Simulation summary

crystal, space group, case, theory, remark, result
Gd2BiO2(100), "I4/mmm, tetragonal", 5.8-Å-thick slab, HSE, doubtful, spin polarisation near the Fermi level 5.11 %
InCoF6, "R-3, rhombohedral", "neutral indium antisite on the cobalt site (InCo), periodic cell with 32 atoms", r2SCAN-L, -, spin polarisation near the Fermi level -92.25 %; net spin moment of the cell 12 μB; largest spin moment on one atom 3.142 μB
ZrCoC(10-10), "P-62m, hexagonal", 5.1-Å-thick slab, HSE12s, doubtful, spin polarisation near the Fermi level 78.44 %
CdOsF6, R-3, "neutral F vacancy, 32-atom cell", r²SCAN, -, spin polarisation near the Fermi level -99.77 %; net spin moment of the cell 9 μB
CoGaGe(100), "P4/nmm, tetragonal", 7.8-Å-thick slab, r²SCAN, doubtful, spin polarisation near the Fermi level -12.27 %
TiIrCoAl, "F-43m, cubic", "iron-for-iridium substitution (FeIr), 1-in-8 replacement", GGA-PBEsol, "doubtful: the average over energy may be far from the value at the Fermi level itself, and can even change the other way", spin polarisation near the Fermi level 47.39 %
T′-La4Ni3O8, -, "selenium-for-nickel substitution (SeNi) (site 2 of 2), 1-in-6 replacement", v2-sregTM, doubtful, spin polarisation near the Fermi level 19.59 %
Y5MoWS12, C2, -, LDA, -, spin polarisation near the Fermi level 7.93 %; largest spin moment on one atom 0.280 μB